Simulation summary

Within r2SCAN+SOC, a neutral lanthanum antisite on the ruthenium site in La$_{2}$RuAgC [P4/mmm] (supercell of 30 atoms) is found to have a mean density of states in a window of roughly ±0.4 eV centred on E$_{F}$ of 0.605 states/eV per atom. Sc$_{5}$Bi [Cmmm] was studied in SevenNet-0 (machine-learned potential), where its average volume per atom equals 24.3 A^3/atom. The (101) surface plane of iron indium selenide (FeIn$_{2}$Se$_{4}$) [I$\bar{4}$2m] (thickness t = 10.3 Å) was studied in hybrid DFT (HSE06), where its maximum atom-resolved spin moment equals 3.508 μ_B. Within hybrid DFT (HSE06), the (010) surface of Zr2NiGe2 [C2/m] (7.9 Å film) is found to have a workfunction of 4.12 eV.